compound & case & functional & work function [eV] \\
\hline
FeIr$_{4}$Zn & (110)-oriented film, approx. thickness 8 Å, Co instead of the outermost Fe & GGA-PBEsol & 5.31 \\